DFT results

| formula | symmetry | method | result |
|---|---|---|---|
| Ca2MgPt2In3 | Cm | DFT-r2SCAN | electronic density of states N(E_F) with SO coupling 0.44 per eV per atom |
| monoclinic ordered TlTe0.5Se1.5 | C2/c, #15 | r2SCAN+rVV10 | electronic density of states N(E_F) with SO coupling 0.03 per eV per atom |
| hexagonal Hf6BAs2 | P-62m, #189 | DFT-r2SCAN | electronic density of states N(E_F) with SO coupling 0.24 per eV per atom |
| monoclinic V4Ta2C3S3 | C2/c, #15 | DFT-r2SCAN | electronic density of states N(E_F) with SO coupling 0.52 per eV per atom; cohesive energy including spin-orbit coupling 6.29 eV per atom |